Formula  Symmetry  Case  Theory  E_vac − EF [eV]
Pd2InSb  P21/c, no. 14  (100) slab, film thickness 7.9 Å  r2SCAN  4.33
PtPdTeSe3  Pc, no. 7  (010) slab, film thickness 6.0 Å  rev-vdW-DF2  4.65